DFT results

When Cs3Ga2S4 (space group C2/c, #15) is calculated with r2SCAN+rVV10, the mean Bader basin volume (Cs) is 38.8 Å³, the mean Bader basin volume (Ga) is 15.0 Å³ and the mean Bader basin volume (S) is 34.8 Å³.
When HoTi2Ga4 (space group I4/mmm, #139) is calculated with r2SCAN, the mean Bader basin volume (Ho) is 16.6 Å³, the mean Bader basin volume (Ti) is 12.3 Å³ and the mean Bader basin volume (Ga) is 20.3 Å³.
When Li2PbSnI6 (space group R3, #146) is calculated with r2SCAN+rVV10, the mean Bader basin volume (Li) is 4.2 Å³, the mean Bader basin volume (Pb) is 27.4 Å³, the mean Bader basin volume (Sn) is 25.8 Å³ and the mean Bader basin volume (I) is 49.6 Å³.
We ran r2SCAN+U on MgNiSnO4 (space group Imma, #74) and found that its mean Bader basin volume (Mg) is 5.4 Å³, its mean Bader basin volume (Ni) is 8.9 Å³, its mean Bader basin volume (Sn) is 9.7 Å³ and its mean Bader basin volume (O) is 14.1 Å³.
We ran r2SCAN on NiRh5Zn2B2 (space group P4/mbm, #127) and found that its mean Bader basin volume (Ni) is 10.6 Å³, its mean Bader basin volume (Rh) is 15.1 Å³, its mean Bader basin volume (Zn) is 11.0 Å³ and its mean Bader basin volume (B) is 6.4 Å³.
We ran r2SCAN+U on Mg2Ti7O15 (space group P21/m, #11) and found that its mean Bader basin volume (Mg) is 4.7 Å³, its mean Bader basin volume (Ti) is 7.3 Å³ and its mean Bader basin volume (O) is 14.4 Å³.
We ran r2SCAN on Ba2Pd2Pt (space group Immm, #71) and found that its mean Bader basin volume (Ba) is 25.6 Å³, its mean Bader basin volume (Pd) is 23.2 Å³ and its mean Bader basin volume (Pt) is 28.4 Å³.
We ran r2SCAN on Co3B (space group Cmcm) and found that its mean Bader basin volume (Co) is 9.9 Å³ and its mean Bader basin volume (B) is 7.2 Å³.